compound & system & method & remark & shortest edge of the pseudocubic cell [Å] & middle edge of the pseudocubic cell [Å] & longest edge of the pseudocubic cell [Å] \\
\hline
HfO2 (polar orthorhombic Pca2₁) doped with Mg on 3.12% of the cation sublattice and charge-balanced by vacancies on 1.56% of O sites & clamped to the polar phase's (001) plane at -1% biaxial strain, in its own lowest orientation, one quasi-random Hf31MgO63 cell & DFT (r2SCAN) & not checked against measurements & 4.977 & 5.101 & 5.187 \\
t-Hf0.5Zr0.5O2:Ca (P42/nmc) with 3.12% Ca on the cation sublattice and 1.56% charge-compensating V_O on the O sublattice & clamped to the polar phase's (111) plane at 0% biaxial strain, in its own lowest orientation, one quasi-random Zr16Hf15CaO63 cell & DFT (LDA) & not checked against measurements & 5.022 & 5.025 & 5.117 \\